r²SCAN run on Co3InSc4 in P4/mmm finished: imaginary dielectric function ε2 (interband only) at 0.5 eV = 30, imaginary dielectric function ε2 (interband only) at 0.75 eV = 31, imaginary dielectric function ε2 (interband only) at 1 eV = 20, imaginary dielectric function ε2 (interband only) at 1.25 eV = 17, imaginary dielectric function ε2 (interband only) at 1.5 eV = 17, imaginary dielectric function ε2 (interband only) at 2 eV = 15
r²SCAN run on CuNbSc in P4/nmm finished: imaginary dielectric function ε2 (interband only) at 0.5 eV = 60, imaginary dielectric function ε2 (interband only) at 0.75 eV = 44, imaginary dielectric function ε2 (interband only) at 1 eV = 39, imaginary dielectric function ε2 (interband only) at 1.25 eV = 27, imaginary dielectric function ε2 (interband only) at 1.5 eV = 20, imaginary dielectric function ε2 (interband only) at 2 eV = 22
r²SCAN run on AgMn2S4 in Fd-3m finished: imaginary dielectric function ε2 (interband only) at 3 eV = 8.2, imaginary dielectric function ε2 (interband only) at 5 eV = 6.8
r²SCAN run on ordered In0.4Ga0.6 in R-3m finished: imaginary dielectric function ε2 (interband only) at 3 eV = 5.2, imaginary dielectric function ε2 (interband only) at 5 eV = 1.1
r²SCAN run on NbCoRuGa in F-43m finished: imaginary dielectric function ε2 (interband only) at 0.5 eV = 33, imaginary dielectric function ε2 (interband only) at 0.75 eV = 19, imaginary dielectric function ε2 (interband only) at 1 eV = 14, imaginary dielectric function ε2 (interband only) at 1.25 eV = 21, imaginary dielectric function ε2 (interband only) at 1.5 eV = 22, imaginary dielectric function ε2 (interband only) at 2 eV = 16
r²SCAN run on B2RuY in Pnma finished: imaginary dielectric function ε2 (interband only) at 3 eV = 15, imaginary dielectric function ε2 (interband only) at 5 eV = 9.5
r²SCAN run on CuTa2V3 in P6_3/mmc finished: imaginary dielectric function ε2 (interband only) at 3 eV = 18, imaginary dielectric function ε2 (interband only) at 5 eV = 13
r²SCAN run on Ag2CaGa5 in Immm finished: imaginary dielectric function ε2 (interband only) at 3 eV = 12, imaginary dielectric function ε2 (interband only) at 5 eV = 4.0
r²SCAN run on BiInNb6 in Pm-3 finished: imaginary dielectric function ε2 (interband only) at 3 eV = 21, imaginary dielectric function ε2 (interband only) at 5 eV = 9.7
r²SCAN run on AuPdSn4 in P2_1/c finished: imaginary dielectric function ε2 (interband only) at 0.5 eV = 106, imaginary dielectric function ε2 (interband only) at 0.75 eV = 63, imaginary dielectric function ε2 (interband only) at 1 eV = 48, imaginary dielectric function ε2 (interband only) at 1.25 eV = 40, imaginary dielectric function ε2 (interband only) at 1.5 eV = 37, imaginary dielectric function ε2 (interband only) at 2 eV = 31
r²SCAN run on CaNi2Al10 in Cmcm finished: imaginary dielectric function ε2 (interband only) at 0.5 eV = 147, imaginary dielectric function ε2 (interband only) at 0.75 eV = 80, imaginary dielectric function ε2 (interband only) at 1 eV = 62, imaginary dielectric function ε2 (interband only) at 1.25 eV = 52, imaginary dielectric function ε2 (interband only) at 1.5 eV = 46, imaginary dielectric function ε2 (interband only) at 2 eV = 31
r²SCAN run on Bi2InP2Pt7 in I4/mmm finished: imaginary dielectric function ε2 (interband only) at 3 eV = 12, imaginary dielectric function ε2 (interband only) at 5 eV = 6.0